Zr₂ReIn (#225) by r2SCAN (remark: the crystal is unstable) => energy release (−ΔE) on reactive uptake of H₂ 7.97 eV per molecule
Zr₄Ir (#87) by r2SCAN (remark: the crystal is unstable) => energy release (−ΔE) on reactive uptake of H₂ 2.24 eV per molecule
Sc₃Ni₃Ga (#63) by r2SCAN (remark: the crystal is unstable) => energy release (−ΔE) on reactive uptake of H₂ 2.09 eV per molecule